DFT results

- gas-phase dissociation La(iPr-fmd)⁺ (rearranged) → La + iPr-fmd⁺ (rearranged), iPr-fmd: N,N'-diisopropylformamidinato: ωB97M-V//ωB97X-D3(BJ) (remark: not checked against measurements; an atom's spin-orbit lowering may be too small) dissociation energy at 0 K 5.52 eV
- the gas-phase dissociation SiH2(OMe)⁺ → SiH(OMe) + H⁺: ωB97M-V//ωB97X-D3(BJ) (remark: not checked against measurements) dissociation energy at 0 K 8.73 eV
- removal of a neutral CO fragment from PtCl(CO)₂⁺ in vacuum to leave PtCl(CO)⁺: ωB97M-V//ωB97X-D3(BJ) (remark: not checked against measurements) dissociation energy at 0 K 2.27 eV
- NH₂F⁺ → H⁺ + NHF in the gas phase: ωB97M-V//ωB97X-D3(BJ) (remark: not checked against measurements) dissociation energy at 0 K 6.93 eV
- gas-phase dissociation SeH(NEtMe)⁻ (in loosely held pieces) → Se(NEtMe) + H⁻: ωB97M-V//ωB97X-D3(BJ) (remark: not checked against measurements) dissociation energy at 0 K 2.44 eV
- gas-phase reaction SeS₂⁻ → SeS⁻ + S: ωB97M-V//ωB97X-D3(BJ) (remark: not checked against measurements) dissociation energy at 0 K 3.13 eV
- SiF₃O⁻ + SiF₃ dissociation channel of gas-phase (SiF₃)₂O⁻, parent molecule: hexafluorodisiloxane: ωB97M-V//ωB97X-D3(BJ) (remark: not checked against measurements; the ion is at best metastable) dissociation energy at 0 K 1.97 eV
- the gas-phase dissociation InH2(NEtMe)⁺ → InH(NEtMe)⁺ + H: ωB97M-V//ωB97X-D3(BJ) (remark: not checked against measurements) dissociation energy at 0 K 2.00 eV